Calculated properties

Task: estimate the r2SCAN result for La2Rh2H5 (Imma).
Answer: volume 12 Å³/atom

Q: What does r2SCAN+U give for Mn3O4 (Pbcm)?
A: The hole mass (along a) is 2.7 m_e, the hole mass (along b) is 6.9 m_e and the hole mass (along c) is 47 m_e.

Task: estimate the r2SCAN result for tetragonal La2IrAl8 (P4/mmm).
Answer: unscreened plasma energy of free electrons 4.58 eV, least unscreened plasma energy over polarisations 3.04 eV, lowest plasmon 14.69 eV, plasmonic quality −ε1/ε2 at 633 nm 0.02, sunlight absorbed by an opaque piece 40 % and daylight through a 10 nm film 18 %

Q: What does HSE06 give for monoclinic La(OH)2F (P21/m)?
A: The calculated least direct gap is 6.29 eV and the calculated band gap with spin-orbit coupling is 6.28 eV.